First-principles data

When Nb₁₂SnSb₃ (Pmmm, no. 47) is calculated with r2SCAN, the states at the Fermi level per eV per atom of its element (Nb 4d) is 0.89, the states at the Fermi level per eV per atom of its element (Sn 5s) is 0.021, the states at the Fermi level per eV per atom of its element (Sn 5p) is 0.15, the states at the Fermi level per eV per atom of its element (Sb 5s) is 0.015 and the states at the Fermi level per eV per atom of its element (Sb 5p) is 0.086.
When KBN₂H₆ (P2₁, no. 4) is calculated with r2SCAN+rVV10 shifted to the HSE06 gap, the refractive index at long wavelengths is 1.62, the electronic permittivity is 2.61, the refractive index at 589 nm is 1.63, the birefringence at long wavelengths is 0.034, the birefringence at 589 nm is 0.037 and the Abbe number is 50.
When Rh₃Pt₄ (Immm, no. 71) is calculated with r2SCAN, the electrons per atom (filled shells, Rh 4d) is 8.2, the band centre from the Fermi level (filled shells, Rh 4d) is -2.79 eV, the electrons per atom (filled shells, Pt 5d) is 8.9 and the band centre from the Fermi level (filled shells, Pt 5d) is -3.73 eV.
When SrIrN (P42/mmc) is calculated with r2SCAN, the resistivity times mean free path along worst axis is 227 ×10⁻¹⁶ Ω m².